First-principles data

| crystal | space group | method | lowest optical phonon at the zone centre (negative if imaginary) [cm⁻¹] |
|---|---|---|---|
| lead cadmium telluride (PbCdTe2) | R-3m | r²SCAN+rVV10 | 48.68 |
| ordered ZnSe0.5Te0.5 | P3m1 | PBE | 44.28 |
| ZrTaIr2Si2 | Pmn21 | PET-OMat-S (machine-learned potential) | 87.77 |
| thorium cobalt arsenide (ThCo2As2) | P4/nmm | MACE-MPA-0 (machine-learned potential) | 70.72 |
| Zn5SSe3Te | Imm2 | SevenNet-l3i5 (machine-learned potential) | 41.68 |
| Pb7S6Se | C2/m | PET-OMAD-S (machine-learned potential) | 35.97 |
| scandium indium oxide (ScInO3) | R-3 | r²SCAN+rVV10 | 144.8 |
| indium gallium aluminum arsenide (InGaAlAs3) | Imm2 | PET-OMat-S (machine-learned potential) | 57.00 |